an MFM capacitor of tetragonal (P4mm) KNbO₃ (001) with its Ru-terminated RuAl(001) top and bottom electrodes shorted (thickness 17 cation planes, terminated by NbO₂, RuAl in the CsCl structure strained to match the ferroelectric, abrupt junctions, single-domain state, plane 1 at the interface that P points away from) was studied in r2SCAN+rVV10 (remark: not checked against measurements; the electrode is strained by up to 5.8%), where its out-of-plane polar cation–anion displacement in cation layer 13 equals 0.11 Å, its out-of-plane polar cation–anion displacement in cation layer 14 equals 0.06 Å, its out-of-plane polar cation–anion displacement in cation layer 15 equals 0.10 Å, its out-of-plane polar cation–anion displacement in cation layer 16 equals 0.04 Å and its out-of-plane polar cation–anion displacement in cation layer 17 equals 0.13 Å.
Within r²SCAN, an O atom (bonded to 4 Zn; 3.37 Å from the defect) at interstitial H (charge +1; as a hydroxyl; nearest metals Zn at 2.5 Å, Zn at 2.5 Å, Zn at 2.6 Å, Zn at 2.6 Å and Zn at 2.6 Å) in a-In-Zn-O (cation ratio In:Zn = 1:3) (remark: such values missed their lab check; a learned potential made the glass; includes a lasting rearrangement of the glass) is found to have a C_Q(¹⁷O) of 4.41 MHz and an asymmetry parameter η of the electric field gradient tensor of 0.26.